{"compound": "cubic manganese selenide", "space_group": "Fm-3m, No. 225", "system": "(001) face, 13.1 Å slab", "method": "MACE-MPA-0 (machine-learned potential)", "remark": "not the ground state", "surface energy [J/m²]": 0.22}
{"compound": "tetragonal ordered Mg0.75Zn0.25O", "space_group": "P4/mmm, No. 123", "system": "(110) face, 8.5 Å slab", "method": "GGA-PBEsol", "surface energy [J/m²]": 0.94}
{"compound": "trigonal Hg2MgSTe2", "space_group": "P3m1, No. 156", "system": "(11-20) face, 4.5 Å slab", "method": "GGA-PBEsol", "surface energy [J/m²]": 0.18}
{"compound": "rutile (titanium dioxide)", "system": "(100) face, 11.6 Å slab", "measured": "TiO2 (rutile, P42/mnm): mean surface energy = 2.2 J/m² (calorimetry)", "method": "WC", "surface energy [J/m²]": 0.92}
{"compound": "monoclinic Al4GeO8", "space_group": "C2/m, No. 12", "system": "(001) face, 7.6 Å slab", "method": "SevenNet-l3i5 (machine-learned potential)", "surface energy [J/m²]": 1.26}
{"compound": "rhombohedral AsCdPSn", "space_group": "R3m, No. 160", "system": "(11-20) face, 6.4 Å slab", "method": "GGA-PBE", "remark": "doubtful: it includes the strain energy of another functional's geometry", "surface energy [J/m²]": 0.41}
{"compound": "LiC", "space_group": "Immm", "system": "(010) surface, 21.7 Å film", "method": "PET-MAD-S 1.6 (machine-learned potential)", "surface energy [J/m²]": 0.95}
{"compound": "rhombohedral zinc silicon nitride", "space_group": "R3m, No. 160", "system": "(11-20) face, 6.2 Å slab", "method": "PET-OMAD-S (machine-learned potential)", "surface energy [J/m²]": 1.22}